Simulation summary

[PET-OMAD-S (machine-learned potential)] HfSi in Fm3̄m (remark: without LO-TO splitting): highest zone-center phonon = 346 cm-1
[r2SCAN] Y₆MoO₁₂ in R3̄, uniaxial strain ε = -1.5% along [112̄0] (remark: without LO-TO splitting): highest zone-center phonon = 763 cm-1